Calculated properties

r2SCAN+rVV10//rev-vdW-DF2 gives the reaction IrCl(CO)3* → Ir(CO)3* + Cl* on Si-terminated IrSi(011) (axes b < a < c) precovered with 7.6 Si per nm² (1.57 nm² cell) (remark: the same calculation in rev-vdW-DF2 missed its lab check on clean surfaces' barriers; an adsorbed state may be short-lived; it may split as it lands; no saddle, as the path falls straight to the products) an energy of the proposed path's top above the adsorbed reactant of 0.01 eV.

rev-vdW-DF2 predicts that the reaction Al(CH3)3* → Al(CH3)2* + CH3* on Al/Ir-terminated IrAl(110) precovered with 2.9 PF3 per nm² (1.02 nm² cell) (remark: this method missed its lab check on clean surfaces' barriers; a bond is so stretched that an adsorbate may be little more than its pieces; an adsorbed state may be short-lived; no saddle, as the path falls straight to the products) has an energy of the proposed path's top above the adsorbed reactant of 0.11 eV.

optB88-vdW//rev-vdW-DF2 gives the reaction Al(CH3CH(CH2)CH3)2(iPr-amd)* → Al(CH3CH(CH2)CH3)2* + iPr-amd* on Al/Cu-terminated η2-CuAl(001) (axes b < c < a) (iPr-amd: N,N'-diisopropylacetamidinate) (remark: the same calculation in rev-vdW-DF2 missed its lab check; no saddle, as the path falls straight to the products) an energy of the proposed path's top above the adsorbed reactant of 0.01 eV and an energy of the proposed path's top relative to the gas-phase reactant of -1.65 eV.

optB88-vdW//rev-vdW-DF2 gives SiC(CH3)(NCH3)2* → Me-amd* + Si* on the Co(0001) surface (Me-amd: N,N'-dimethylacetamidinate) (remark: the same calculation in rev-vdW-DF2 missed its lab check; no saddle was found on the path) an energy of the proposed path's top above the adsorbed reactant of 0.00 eV.

RPBE//rev-vdW-DF2 gives SiH2CH3(ads) → SiHCH3(ads) + H(ads) on NiSi(010) (Ni/Si termination, b < a < c) (remark: a bond is so stretched that an adsorbate may be little more than its pieces; the path may not begin at the reactant's pose; no saddle, as the path falls straight to the products) an energy of the proposed path's top above the adsorbed reactant of 0.09 eV.

r2SCAN+rVV10//rev-vdW-DF2 gives the conversion of adsorbed cyclo[CH(SiI2)CHCHCHCH] into adsorbed Cp (cyclopentadienyl) and adsorbed SiI2 on Si-terminated ZrSi2(021) (axes c < a < b) (remark: the same calculation in rev-vdW-DF2 missed its lab check; the barrier may be far too high, as the top wasn't joined to the reactant; no saddle, as the path falls straight to the products) an energy of the proposed path's top above the adsorbed reactant of 0.40 eV.

r2SCAN+rVV10//rev-vdW-DF2 predicts that the reaction AlH3(N(CH3)3)* → AlH3* + N(CH3)3* on Al/Rh-terminated RhAl(110) precovered with 3.0 PF3 per nm² (1.01 nm² cell) (remark: the same calculation in rev-vdW-DF2 missed its lab check on clean surfaces' barriers; no saddle, and the path may rise further) has an energy of the proposed path's top above the adsorbed reactant of 1.41 eV and an energy of the proposed path's top relative to the gas-phase reactant of -2.07 eV.

RPBE//rev-vdW-DF2 gives the reaction Rh(MeCp)(chd)* → Rh(chd)* + (MeCp)* on Rh(211) precovered with 1.7 (MeCp) per nm² (1.78 nm² cell, chd: 1,3-cyclohexadiene) (remark: an adsorbed state may be short-lived; the layer has a lower arrangement that the search missed; the barrier may be far too high, as the top wasn't joined to the reactant; no saddle, as the path falls straight to the products; the reactant is unbound in this method, so this means little) an energy of the proposed path's top above the adsorbed reactant of 1.17 eV.

r2SCAN+rVV10//rev-vdW-DF2 predicts that the reaction Zr(CH3C(CH2)CH3)Cp2Cl* → ZrCp2Cl* + CH3C(CH2)CH3* on Al-terminated D023-ZrAl3(110) (remark: the same calculation in rev-vdW-DF2 missed its lab check; no saddle was found on the path) has an energy of the proposed path's top above the adsorbed reactant of 0.23 eV.

RPBE//rev-vdW-DF2 predicts that MoO2F2(ads) → MoO2F(ads) + F(ads) on Mo(110) at a Si precoverage of 10.7 nm⁻² (1.12 nm² cell) (remark: the surface itself rearranges; an adsorbed state may be short-lived; no saddle, as the path falls straight to the products; the top lies below the separated reactants or products) has an energy of the proposed path's top above the adsorbed reactant of -0.05 eV.

r2SCAN+rVV10//rev-vdW-DF2 gives the reaction Sc(Me-amd)Cp2* → Sc(Me-amd)(Cp)* + (Cp)* on Al/Sc-terminated Al3Sc(111) precovered with 2.5 CH3CH(CH2)CH3 per nm² (2.03 nm² cell, Me-amd: N,N'-dimethylacetamidinate) (remark: the same calculation in rev-vdW-DF2 missed its lab check on clean surfaces' barriers; the barrier may be far too high, as the path may not begin at the reactant's lowest pose; the barrier may be far too high, as the top wasn't joined to the reactant; no saddle, as the path falls straight to the products) an energy of the proposed path's top above the adsorbed reactant of 1.41 eV.

optB88-vdW//rev-vdW-DF2 predicts that the reaction Si2H6* → SiH3SiH2* + H* on Si-terminated TiSi(210) (axes b < c < a) (remark: the same calculation in rev-vdW-DF2 missed its lab check; an adsorbate has partly split; the barrier may be far too high, as the path may not begin at the reactant's lowest pose; no saddle, as the path falls straight to the products) has an energy of the proposed path's top above the adsorbed reactant of 0.40 eV.